DFT results

| formula | system | theory | remark | result |
|---|---|---|---|---|
| Si(110) terminated with one H per outermost Si atom | etch step (*Si)(*SiH)SiF2 + H2O(g) → (*Si)SiF2(OH) + *SiH2 (H2O breaking the Si-Si chain bond; once the site has reacted with 1 HF), 1.25 nm² supercell | transition-state theory on HSE06-D3(BJ)//r2SCAN+rVV10 | r2SCAN+rVV10 missed its lab check on barriers | lg(r/s⁻¹) per free surface site at 25 °C, starting from the gas at a pressure of 1 Torr -17.1; lg(r/s⁻¹) per free surface site at 250 °C, starting from the gas at a pressure of 1 Torr -9.0; lg(r/s⁻¹) per free surface site at 600 °C, starting from the gas at a pressure of 1 Torr -4.5; log10 of the rate coefficient in s⁻¹ for crossing the activation barrier from the adsorbed state, 25 °C -10.4 |
| α-cristobalite SiO$_{2}$(101) at a single-silanol coverage of 4.9 groups/nm² | etch step (*O)3ZrF + HCl(g) → (*O)2ZrClF···*OH (HCl adding across the Zr-O back bond; Zr in place of the reacting Si atom), cell area 1.63 nm² | transition-state theory on r2SCAN+rVV10 | this method missed its lab check on barriers | log10 of the rate of passage through the TS in s⁻¹ per free site from the gas-phase reactant at 1 Torr and 600 °C 4.1 |
| hydrogen-terminated Ge(110) surface | reaction SiH2Cl2(g) + H* → SiH2Cl* + HCl(g) (exchange with a surface group; the two bonds swap partners) at a surface Ge atom, 1.36 nm² supercell | transition-state theory on RPBE//r2SCAN+rVV10 | not checked against measurements | log rate (base 10, s⁻¹ per free site) with the gas at 1 Torr as the initial state, at 300 °C -20.2; log rate (base 10, s⁻¹ per free site) with the gas at 1 Torr as the initial state, at 400 °C -16.8; log rate (base 10, s⁻¹ per free site) with the gas at 1 Torr as the initial state, at 500 °C -14.3 |
| otherwise H-saturated Si(001)(2×1) | reaction SiCl4(g) → SiCl3* + Cl* (dissociative adsorption) at the two atoms of one dimer (bare Ge and bare Ge), 2.36 nm² supercell | transition-state theory on HSE06-D3(BJ)//r2SCAN+rVV10 | r2SCAN+rVV10 missed its lab check on barriers | log rate (base 10, s⁻¹ per free site) with the gas at 1 Torr as the initial state, at 400 °C 1.4; log rate (base 10, s⁻¹ per free site) with the gas at 1 Torr as the initial state, at 600 °C 1.5; log rate (base 10, s⁻¹ per free site) with the gas at 1 Torr as the initial state, at 800 °C 1.6; log rate (base 10, s⁻¹ per free site) with the gas at 1 Torr as the initial state, at 1000 °C 1.7; lg(k/s⁻¹), adsorbed state → TS, at 400 °C 8.1; lg(k/s⁻¹), adsorbed state → TS, at 600 °C 9.0 |